Formula  Space group  System  Method  Remark  Isotropic HFCC of ²⁹Si [MHz]  ²⁹Si anisotropic hyperfine parameter b (with A∥ = a + 2b) [MHz]
diamond cubic Si  Fd-3m  Sn on Si's site next to Te on Si's site, charge +1, spin 1/2, about C3v symmetry, nucleus: Si with 4 Si at 2.35 to 2.36 Å, 5.74 Å from the atom with the most spin, mean of 3 alike  r²SCAN on HSE06 geometries  probably depends on the cell's size; the isotropic part lacks core polarization  -17.9  -0.26
4H-silicon carbide  -  O(i)–Ti(Si), 4H polytype, charge -1, spin 1/2, on the quasi-cubic site of Si, about Cs symmetry, nucleus: Si with 4 C at 1.87 to 1.89 Å, 5.21 Å from the atom with the most spin  r²SCAN on HSE06 geometries  this charge is never the stable one; sensitive to the k-mesh; rough, as it's sensitive to the k-mesh; the isotropic part lacks core polarization  -14.3  -0.81